Computed values

Calculations on Ir3Ni4 in C2/m with r²SCAN yield an average distance from the Ir site to its 12 nearest neighbors of 2.587 Å.
Calculations on AgLa2O3H in Immm with WC yield an electronic density of states near the Fermi level (within about 0.2 eV) of 0.106 states/eV per atom.
With PBEsol, we obtain for filled skutterudite LaOs4As12 (-0.8% axial strain in the [111] direction) an average volume per atom of 18.3 Å3/atom.
With HSE06, we obtain for BaTa3O8 in P21/m (remark: doubtful: a missing or small moment may come from starting with too little spin, or none) a computed E_gap of 0.00 eV.